| Compound | Symmetry | Method | Result |
|---|---|---|---|
| BaBiHMg(001) | P4/nmm | r²SCAN | surface energy γ 0.7 J m-2 |
| Hf2Ir | Fd-3m | r²SCAN | median-to-maximum ratio of the plasma frequencies along the three principal axes 1; solar absorptivity of a planar surface 45 %; visible light transmittance of a film 10 nm thick 24 %; LSPR quality factor −ε′/ε″ (λ = 633 nm) 0.00; 633 nm reflectivity 55 %; variation of reflectance R with polarisation at 633 nm 0 points |
| Pd3Zn4(110) | Immm | r²SCAN | E_vac − EF 4.7 eV |
| Al3CrS6 | R3 | r²SCAN | atomic volume 18 Å³ per atom |